First-principles data

[r2SCAN+rVV10] otherwise pristine InP(001)-2×4 in the mixed-dimer model, reaction CH3* + H* → CH4(g) (recombinative desorption) at the two atoms of one dimer (In-CH3 and P-H), in-plane supercell area 2.77 nm²: net Bader charge of the reacting In atom at the saddle point = 0.57 e, net Bader charge of the reacting P atom at the saddle point = -0.81 e, net Bader charge of the reacting H atom at the saddle point = 0.11 e, net Bader charge of the reacting C atom at the saddle point = -0.38 e